Computed values

r2SCAN+D3(BJ) run on TaNbTiSnS8 (space group P-1) finished: density = 4.640 g/cm³, mean distance to the nearest neighbour = 2.462 Å, lattice constant a = 6.754 Å, lattice constant b = 6.768 Å, lattice constant c = 7.031 Å, mean distance from Nb to its 6 nearest neighbours = 2.479 Å
HSE06 run on Na4CuI5 (space group #71) finished: density = 4.127 g/cm³, mean distance to the nearest neighbour = 3.099 Å, lattice constant a = 4.402 Å, lattice constant b = 6.417 Å, lattice constant c = 22.51 Å, mean distance from the Cu site to its 6 nearest neighbours = 3.028 Å
HSE06 run on K2CdSnCl6 (space group #148) finished: density = 2.888 g/cm³, mean distance to the nearest neighbour = 2.766 Å, lattice constant a = 7.560 Å, lattice constant c = 18.19 Å, mean distance from K to its 9 nearest neighbours = 3.569 Å
HSE06 run on Ca2TaN3 (space group #15) finished: density = 5.484 g/cm³, mean distance to the nearest neighbour = 2.101 Å, lattice constant a = 10.32 Å, lattice constant b = 6.738 Å, lattice constant c = 5.909 Å, β of the conventional cell = 116.6 °
r²SCAN run on CdBe3Te4 (space group Pmm2) finished: density = 5.308 g/cm³, mean distance to the nearest neighbour = 2.503 Å, lattice constant a = 4.119 Å, lattice constant b = 8.353 Å, lattice constant c = 5.909 Å, mean distance from the Be site to its 4 nearest neighbours = 2.480 Å
r²SCAN run on CoPt2 (space group Immm) finished: density = 17.64 g/cm³, mean distance to the nearest neighbour = 2.668 Å, lattice constant a = 2.708 Å, lattice constant b = 3.774 Å, lattice constant c = 8.270 Å, mean distance from the Co site to its 12 nearest neighbours = 2.704 Å
r²SCAN run on BaNb2O6 (space group #12) finished: density = 4.929 g/cm³, mean distance to the nearest neighbour = 1.959 Å, lattice constant a = 9.912 Å, lattice constant b = 3.909 Å, lattice constant c = 7.852 Å, β of the conventional cell = 111.9 ° [experiment: BaNb2O6 (orthorhombic): density 5.44 g/cm³ (298 K)]
r²SCAN run on Cu6ZnGe (space group P-6m2) finished: density = 8.909 g/cm³, mean distance to the nearest neighbour = 2.564 Å, lattice constant a = 5.165 Å, lattice constant c = 4.189 Å, mean distance from the Zn site to its 12 nearest neighbours = 2.579 Å
PBEsol run on TiV2CN2 (space group #8) finished: density = 5.860 g/cm³, mean distance to the nearest neighbour = 2.044 Å, lattice constant a = 7.164 Å, lattice constant b = 2.798 Å, lattice constant c = 5.525 Å, β of the conventional cell = 103.8 °
r²SCAN run on NaLiBaSnO4 (space group #82) finished: density = 4.881 g/cm³, mean distance to the nearest neighbour = 2.110 Å, lattice constant a = 5.712 Å, lattice constant c = 7.298 Å, mean distance from Li to its 4 nearest neighbours = 2.034 Å, mean distance from Na to its 4 nearest neighbours = 2.322 Å
r²SCAN run on In2Ga2AsP2Sb (space group #3) finished: density = 5.077 g/cm³, mean distance to the nearest neighbour = 2.492 Å, lattice constant a = 5.877 Å, lattice constant b = 5.932 Å, lattice constant c = 5.890 Å, β of the conventional cell = 90.25 °
PBEsol run on Cu2HfSe3 (space group #11) finished: density = 7.406 g/cm³, mean distance to the nearest neighbour = 2.411 Å, lattice constant a = 6.256 Å, lattice constant b = 3.764 Å, lattice constant c = 10.34 Å, β of the conventional cell = 92.02 °
r²SCAN run on AlGaN2 (space group P4/mmm), 1 + 1 superlattice finished: density = 5.851 g/cm³, mean distance to the nearest neighbour = 2.068 Å, lattice constant a = 2.924 Å, lattice constant c = 4.140 Å, mean distance from Al to its 6 nearest neighbours = 2.068 Å, mean distance from Ga to its 6 nearest neighbours = 2.068 Å
r²SCAN run on Cd4ZnSe5 (space group #119) finished: density = 5.487 g/cm³, mean distance to the nearest neighbour = 2.601 Å, lattice constant a = 4.256 Å, lattice constant c = 30.40 Å, mean distance from the Se site to its 4 nearest neighbours = 2.617 Å
r²SCAN run on VGaO3 (space group #148) finished: density = 5.663 g/cm³, mean distance to the nearest neighbour = 1.929 Å, lattice constant a = 5.006 Å, lattice constant c = 13.67 Å, mean distance from the Ga site to its 6 nearest neighbours = 2.004 Å
r²SCAN run on LaGaIn2O6 (space group #148) finished: density = 6.175 g/cm³, mean distance to the nearest neighbour = 2.085 Å, lattice constant a = 5.398 Å, lattice constant c = 17.08 Å, mean distance from the Ga site to its 6 nearest neighbours = 2.026 Å